- β-Ga2O3 (C2/m, monoclinic), pair made of a N dopant on an O site and a Li dopant on a Ga site, charge +2, spin 1/2, on the Ga site with 4 O at a mean 1.84 Å and the O site with 3 Ga at a mean 1.87 Å, about C1 symmetry, nucleus: O with 1 N at 1.33 Å and 2 Ga at 2.17 to 2.22 Å, 1.33 Å from the atom with the most spin: HSE06 p-orbital spin population in the atom's PAW sphere 0.133 electrons
- wurtzite AlN (P63mc), B on Al's site next to interstitial N, charge +2, spin 1/2, about Cs symmetry, nucleus: N with 1 N at 1.41 Å and 3 Al at 1.94 to 2.21 Å, 1.41 Å from the atom with the most spin: HSE06 p-orbital spin population in the atom's PAW sphere 0.073 electrons
- monoclinic ZrO2 (P21/c), C on O's site next to Ti on Zr's site, charge -1, spin 1/2, on the O site with 4 Zr at a mean 2.21 Å, about C1 symmetry, nucleus: O with 1 Ti at 2.02 Å and 2 Zr at 2.06 to 2.13 Å, 2.74 Å from the atom with the most spin: HSE06 (remark: this charge is never the stable one) p-orbital spin population in the atom's PAW sphere 0.010 electrons
- monoclinic HfO2 (P21/c), N on O's site next to Zr on Hf's site, charge 0, spin 1/2, on the O site with 3 Hf at a mean 2.08 Å, about C1 symmetry, nucleus: N with 2 Hf at 2.10 to 2.11 Å and 1 Zr at 2.19 Å, part of the defect and with the most spin: HSE06 (remark: this charge is never the stable one) p-orbital spin population in the atom's PAW sphere 0.510 electrons
- α-Al2O3 (R-3c, rhombohedral), pair made of the Al vacancy and a Ga dopant on an Al site, charge 0, spin 3/2, about C1 symmetry, nucleus: O with 2 Al at 1.87 to 1.93 Å and 1 Ga at 2.03 Å, with the most spin: HSE06 (remark: a state with opposed spins is lower; the ground state is unsure) p-orbital spin population in the atom's PAW sphere 0.642 electrons
- hexagonal BN, pair made of an O dopant on a N site and an O dopant on a N site, at the measured lattice, charge +1, spin 1/2, about Cs symmetry, nucleus: N with 3 B at 1.44 to 1.46 Å, 1.46 Å from the atom with the most spin: HSE06 p-orbital spin population in the atom's PAW sphere 0.012 electrons
- tetragonal HfSiO4 (I41/amd, tetragonal), pair made of a P dopant on a Si site and an Al dopant on a Si site, charge -1, spin 1/2, about C1 symmetry, nucleus: O with 1 P at 1.60 Å and 2 Hf at 2.20 to 2.33 Å, 1.6 Å from the atom with the most spin: HSE06 (remark: this charge is never the stable one) p-orbital spin population in the atom's PAW sphere 0.017 electrons
- rutile TiO2 (P42/mnm), Tc on Ti's site, charge -2, spin 3/2, about Cs symmetry, nucleus: O with 2 Ti at 1.87 to 2.01 Å and 1 Tc at 1.97 Å, 1.97 Å from the atom with the most spin: HSE06 (remark: this charge is never the stable one) p-orbital spin population in the atom's PAW sphere 0.009 electrons